Simulation summary

- Ru$_5$Rh$_3$Co$_4$ (P3m1, no. 156): LDA (remark: doubtful: it includes the strain energy of another functional's geometry) heat of formation 0.08 eV per atom